Simulation summary

Al$_2$Ge$_2$O$_7$ (010) surface (P2$_1$/c, no. 14), d$_{slab}$ = 9.6 Å by LDA => ionisation energy 8.0 eV
Cr$_5$Ir$_4$ intermetallic (I4/mmm, no. 139) by r²SCAN (remark: doubtful: two programs disagree under PBEsol) => calculated density 14.84 g/cm³, mean NN distance 2.607 Å, a 7.919 Å, unit-cell edge length c 3.672 Å
ordered HfSe$_{0.5}$Te$_{1.5}$ (Pm, no. 6), free-standing 2D crystal, thickness 1 layer by r²SCAN+D3(BJ) => electron affinity 4.8 eV
Ru$_3$PtPd$_2$Si$_3$ (ruthenium platinum palladium silicide) (Pm, no. 6) by HSE06 => density of states within about 0.4 eV of the Fermi energy 0.450 states/eV per atom
Y3NiSn5 (P-62m), (10-10) surface, 6.6 Å film by r²SCAN+rVV10 => density of states within about 0.2 eV of the Fermi energy 0.501 states/eV per atom
Co$_5$BSi$_2$ (101) surface (I4/mcm, no. 140), d$_{slab}$ = 3.8 Å by r²SCAN => net magnetic moment μ 0.9 μB per atom
TaNi$_4$Cu intermetallic (F$\bar{4}$3m, no. 216), neutral copper vacancy (V$_{\mathrm{Cu}}$), 24-atom simulation cell, with respect to the elemental phases by OFR2 (remark: doubtful: it includes the strain energy of another functional's geometry) => defect formation enthalpy ΔH$_f$ 1.8 eV
In2Al2PSb3 (Pm), Sn substituting for Sb (site 1 of 3), 1 in 12 by PBEsol (remark: doubtful) => substitution energy E$_{sub}$ 0.6 eV